Calculated properties

formula  symmetry  system  method  EA [eV]  measured
GaPO4  I-4, tetragonal  (100) slab, 10.0 Å film  MS2  5.15  -
zinc-blende AlP  F-43m, cubic  (110) slab, 11.6 Å film  GGA-PBE  4.50  -
t-ZrO2  -  (100) slab, 3.6 Å film  PBE0@PBE  1.53  ZrO2 (phase not stated): electron affinity = 2.5 eV
CdNiCl4  C2/m  sheet, 2 layers  DFT-LDA  5.66  -